Computed values

tetragonal Ba3Sc2O6 in No. 139 was studied in r²SCAN (remark: without LO-TO splitting), where its highest-frequency Γ mode without LO–TO splitting equals 636 cm^-1. tetragonal Ba3TiO5 in No. 140 was studied in r2SCAN+rVV10, where its magnetic moment equals 0.00 μ_B/atom. monoclinic CuHf2Te6 in No. 6 was studied in r2SCAN+rVV10, where its signed spin polarisation of the current (majority +, minority −) equals 0.0 %, its v_F (rms) equals 10.42 10⁵ m/s, its smallest principal plasma frequency equals 0.71 eV, its ρ_0λ equals 37.6 10⁻¹⁶ Ω m², its best-axis resistivity scaling figure of merit ρ_0 × λ equals 13.1 10⁻¹⁶ Ω m² and its ρλ along the worst axis equals 716.6 10⁻¹⁶ Ω m². HAsO2 in P21 was studied in evGW0, where its calculated bandgap energy equals 6.51 eV.